Computed values

| crystal | symmetry | theory | shear modulus [GPa] | Young's modulus [GPa] |
|---|---|---|---|---|
| orthorhombic barium chloride | Pnma | r²SCAN | 13 | 34 |
| ordered In0.25Ga1.75O3 | P-1 | r²SCAN | 75 | 196 |
| Mg2VRh5B2 | P4/mbm | r2SCAN+rVV10 | 101 | 262 |
| Ca4Pd3Cu | Pmm2 | r²SCAN | 22 | 59 |
| Ca3GaN3 | P63/m | r²SCAN | 57 | 140 |
| NdTa2N4 | Cmcm | r²SCAN | 156 | 391 |
| Au5Sn2 | C2/c | r²SCAN | 18 | 51 |
| Ti3GaC2 | P63/mmc | r²SCAN | 136 | 323 |
| YZrSn | P4/nmm | GGA-PBEsol | 34 | 90 |
| CuV2Te4 | Pm | r²SCAN | 23 | 61 |
| Zr3PbC | Pm-3m | r2SCAN+rVV10 | 26 | 73 |
| Ta3W13 | Pm-3m | r²SCAN | 140 | 363 |
| Y2Zn16In | R3m | r²SCAN | 62 | 151 |
| HgMoO4 (mercury(II) molybdate) | C2/c | r²SCAN | 34 | 88 |
| Ti2CoSi2 | C2/m | r²SCAN | 100 | 249 |
| SrSc4Pd5 | P4/mmm | r²SCAN | 37 | 97 |